Calculated properties

α-cristobalite SiO2(101) with 4.9 single silanols per nm², band of the Si-O stretch of OH bonded to Si (mixed with the bend of OH bonded to Si; motion of the slab's own bonds; 5 modes per cell) at the reacting site before the step O-H* + Hf(NEt2)4 → O-Hf(NEt2)3* + HNEt2, 1.6 nm² cell by r2SCAN+rVV10 (remark: such values missed their lab check in r2SCAN+rVV10) -> harmonic wavenumber (intensity-weighted mean) 915 cm-1, harmonic wavenumber with D in place of H 873 cm-1